Computed values

r2SCAN with half a core hole gives an O atom (neighbours Zn at 1.91 Å (which has 4 O), Zn at 2.04 Å (5 O), Zn at 2.06 Å (4 O), In at 2.14 Å (6 O)) in low-density a-InGaZnO4 model with ρ = 5.53 g·cm⁻³ (quenched sample no. 1, free of defects, convolved with a 1 eV broadening function, energies calibrated on the observed peak of ZnO) (remark: not checked against measurements; a learned potential made the glass) a peak absorption cross section at the oxygen K edge (1st peak out of 4) of 1.28 Mb, an O K-edge absorption cross section at the 2nd of 4 peaks of 0.80 Mb, an O K-edge XANES peak cross-section (peak 3 of 4) of 0.63 Mb and a maximum cross-section of the 4th of 4 peaks in the O K-edge absorption spectrum of 0.45 Mb.